Calculated properties

Compound	Symmetry	Theory	Result
C14H8AuFeN7	C2/m	r²SCAN+rVV10	nearest-neighbour C–H distance 1.08 angstrom; nearest-neighbour C–N distance 1.16 angstrom; N–N nearest-neighbor distance 1.32 angstrom; nearest-neighbour Fe–N distance 1.87 angstrom; nearest-neighbour Au–C distance 1.96 angstrom
Y5Ni2Ag	I4/mcm	r2SCAN meta-GGA	Ni–Ni nearest-neighbor distance 2.73 angstrom; nearest-neighbour Y–Ni distance 2.85 angstrom; nearest-neighbour Y–Ag distance 3.24 angstrom
Hf3Rh2Cu	P4/mmm	r2SCAN meta-GGA	nearest-neighbour Hf–Cu distance 2.80 angstrom; nearest-neighbour Hf–Rh distance 2.81 angstrom
Mn2O3(OH)	Pmc2_1	r²SCAN+U	nearest-neighbour O–H distance 0.99 angstrom; nearest-neighbour Mn–O distance 1.86 angstrom
KLiYF5	P21/c	r2SCAN meta-GGA	nearest-neighbour Li–F distance 1.84 angstrom; nearest-neighbour Y–F distance 2.20 angstrom; nearest-neighbour K–F distance 2.61 angstrom
Tl2SnTeS5	Cmc2_1	r²SCAN+rVV10	nearest-neighbour Te–S distance 2.32 angstrom; nearest-neighbour Sn–S distance 2.34 angstrom; nearest-neighbour Tl–S distance 3.03 angstrom
Rb7Au4H	C2/m	r2SCAN meta-GGA	nearest-neighbour Rb–H distance 2.62 angstrom; Au–Au nearest-neighbor distance 2.82 angstrom; nearest-neighbour Rb–Au distance 3.47 angstrom
Sc3Ti2TaN6	C2/m	r2SCAN meta-GGA	nearest-neighbour Ti–N distance 2.15 angstrom; nearest-neighbour Ta–N distance 2.16 angstrom; nearest-neighbour Sc–N distance 2.21 angstrom
Cu5InSi	P4/mmm	r2SCAN meta-GGA	nearest-neighbour Cu–Si distance 2.36 angstrom; Cu–Cu nearest-neighbor distance 2.58 angstrom; nearest-neighbour Cu–In distance 2.68 angstrom
Tl2AgMoCl6	R-3m	r²SCAN+U+rVV10	nearest-neighbour Mo–Cl distance 2.45 angstrom; nearest-neighbour Ag–Cl distance 2.64 angstrom; nearest-neighbour Tl–Cl distance 3.30 angstrom
HfVB4	P6/mmm	r2SCAN meta-GGA	B–B nearest-neighbor distance 1.77 angstrom; nearest-neighbour V–B distance 2.32 angstrom; nearest-neighbour Hf–B distance 2.49 angstrom
SrMgZn10	Pmmm	r2SCAN meta-GGA	Zn–Zn nearest-neighbor distance 2.54 angstrom; nearest-neighbour Mg–Zn distance 2.85 angstrom; nearest-neighbour Sr–Zn distance 3.17 angstrom
La5Au3Al17	I4mm	r2SCAN meta-GGA	nearest-neighbour Au–Al distance 2.50 angstrom; Al–Al nearest-neighbor distance 2.55 angstrom; nearest-neighbour La–Al distance 3.26 angstrom
Sr2Ag6Sn	P-3m1	r2SCAN meta-GGA	Ag–Ag nearest-neighbor distance 2.80 angstrom; nearest-neighbour Ag–Sn distance 2.90 angstrom; nearest-neighbour Sr–Ag distance 3.28 angstrom
Cs2GeTe3	C2/m	r²SCAN+rVV10	nearest-neighbour Ge–Te distance 2.53 angstrom; nearest-neighbour Cs–Te distance 3.73 angstrom
HgGe(PO4)2	C2/m	r2SCAN meta-GGA	nearest-neighbour P–O distance 1.52 angstrom; nearest-neighbour Ge–O distance 1.84 angstrom; nearest-neighbour Hg–O distance 2.03 angstrom